Computed values

Within RPBE, SiH3Cl on unpassivated NiSi(010) in Pnma notation (short axis = b) (coverage 0.89 per nm², intact) (remark: partly dissociated, with a bond stretched by over 18%; the thin slab distorts; the surface is metastable, as it has a lower form; at best metastable, as a reacted form is lower in r2SCAN+rVV10) is found to have a shortest Cl(adsorbate)-Ni(surface) bond length of 2.35 Å. the reaction Cu(CF3C(O)CC(CF3)O)(cod)* → Cu(cod)* + CF3C(O)CC(CF3)O* on Al-terminated θ-CuAl2(001) (cod: 1,5-cyclooctadiene) was studied in RPBE//rev-vdW-DF2 (remark: the barrier may be far too high, as the path may not begin at the reactant's lowest pose; the top lies below the separated reactants or products), where its activation barrier relative to the adsorbed reactant equals -0.09 eV. Within r2SCAN, arsenic on a gallium site at an I2-type (0001) stacking fault in gallium mononitride in P6_3mc, #186 (charge 0) is found to have a Bader charge on As at the site closest to the fault plane of 1.33 e, a d_min(As–X) at the site nearest the fault plane, X = any neighboring atom of 1.944 Å, a QTAIM charge of As at a site remote from the fault of 1.35 e, a nearest-neighbor distance of As far from the fault of 1.945 Å and a relaxation volume Ω_rel in the bulk-like region distant from the fault of 6.3 Å³. Within r²SCAN+rVV10, the band of the antisymmetric C-H stretch of CH3 bonded to C (2 modes per cell) at the reacting site after the step O-H* + Si(nPr)Cl3 → O-Si(nPr)Cl2* + HCl on amorphous SiO2 with 4.1 OH per nm² (1.5 nm² cell) (remark: one small patch, and a learned potential made the glass; the product may have lower forms) is found to have a ⟨d⟩ of the stretching bonds of 1.093 Å and a longitudinal Cartesian force constant between the bonded atoms of 29.9 eV/Å². Within r²SCAN+rVV10, a free-standing (001) film of 6 cation layers cut from anatase (I41/amd) TiO2 (2×2 cell, with 1 × (O replaced by 2 F) on each face per 57 Å² cell) (remark: not checked against measurements) is found to have a mean surface M–(μ_3-O) bond distance of 1.95 Å and an average Bader charge of 3-fold coordinated surface O of -1.19 e. the V + Cr system (two neutral atoms in free space) (lowest electronic state found, head-on collision, by centre-of-mass energy) was studied in scalar-relativistic PBE0 (remark: not checked against measurements), where its minimum interatomic separation R_min in a collision at 1 eV equals 1.538 Å, its minimum interatomic separation R_min in a collision at 3 eV equals 1.397 Å, its minimum interatomic separation R_min in a collision at 10 eV equals 1.240 Å, its minimum interatomic separation R_min in a collision at 30 eV equals 1.079 Å, its minimum interatomic separation R_min in a collision at 100 eV equals 0.872 Å and its minimum interatomic separation R_min in a collision at 300 eV equals 0.687 Å. A Zn atom (bonded to 4 O; 2.26 Å from the defect) at interstitial H (charge -1; as a hydroxyl; nearest metals Zn at 2.3 Å, Zn at 2.4 Å, In at 2.5 Å, Ga at 2.6 Å and Ga at 2.8 Å) in amorphous InGaZnO_x (In/Ga/Zn molar ratio 1/1/2) was studied in r2SCAN (remark: such values missed their lab check; a learned potential made the glass; it may ionize in a larger cell; metals trap two of the electrons, and in HSE06 such forms are almost never as stable as charge +1), where its nuclear quadrupole coupling constant C_Q of ⁶⁷Zn equals -13.8 MHz and its quadrupole asymmetry parameter η equals 0.52. HfCl4 adsorbed on a full inhibitor layer of aniline (bound by aniline → C6H6N* + ½ H2; 1.9 per nm²) on bare Ru(0001) (1.57 nm² cell, gas at 10 Pa) was studied in transition-state theory on rev-vdW-DF2//r²SCAN+rVV10 (remark: not checked against measurements; with estimated vibrations), where its log10 of the equilibrium site occupancy (fraction of sites) by the intact molecule at 250 °C, neglecting reactions equals 0.0.